Simulation summary

CH3CCHC(CH3)O(ads) on Mo(110) by RPBE//rev-vdW-DF2 (remark: the same calculation in rev-vdW-DF2 missed its lab check) => ΔE_form with CH4, H2O and H2 gases as the energy reference 4.54 eV
an O vacancy near the interface of amorphous SiO2 on amorphous InGaZnO4, 0.3 Å into the amorphous SiO2 from interface 1, at a site bonded to 1 In + 1 Si + 1 Zn, Fermi level at the VBM of amorphous InGaZnO4, against O2 molecules by hybrid DFT (HSE06) (remark: one site in one model; not checked against measurements) => ΔH_f (q = +1) 2.50 eV, ΔH_f (q = 0) 4.90 eV
CN adsorbed on Mo/Si-terminated tetragonal MoSi2(110) by r²SCAN+rVV10//rev-vdW-DF2 (remark: the same calculation in rev-vdW-DF2 missed its lab check) => ΔE_form with CH4, NH3 and H2 gases as the energy reference 2.46 eV
Mo(OH) adsorbed on Mo/N-terminated β-Mo2N(001) by rev-vdW-DF2 (remark: this method missed its lab check) => E_f [reference phases: Mo(s), H2O(g), H2(g)] 0.32 eV
PH2 adsorbed on the Ni/Si-terminated NiSi(111) surface by RPBE//rev-vdW-DF2 (remark: the same calculation in rev-vdW-DF2 missed its lab check) => energy of formation from PH3(g) and H2(g) -0.65 eV
CCHC(O)CHC(ads) on Rh(211) by optB88-vdW//rev-vdW-DF2 (remark: the same calculation in rev-vdW-DF2 missed its lab check) => ΔE_form with CH4, H2O and H2 gases as the energy reference 5.36 eV
AlFI adsorbed on the Al/Co-terminated CoAl(110) surface by RPBE//rev-vdW-DF2 (remark: the same calculation in rev-vdW-DF2 missed its lab check; a bond is so stretched that an adsorbate may be little more than its pieces; some starts fell apart, so it may be short-lived) => formation energy relative to Al(s), HF(g), HI(g) and H2(g) -3.97 eV
BH on F/Ir(211) at an F precoverage of 14.6 atoms/nm², slab area 1.09 × 10⁻¹⁴ cm² per cell by rev-vdW-DF2 (remark: this method missed its lab check on clean surfaces; the layer rearranges into a higher form than its reference, and a lower one may exist; the layer has a lower arrangement that the search missed) => energy of formation from BH3(g) and H2(g) -1.39 eV, change in adsorption energy relative to the clean surface (positive = weaker binding) 1.15 eV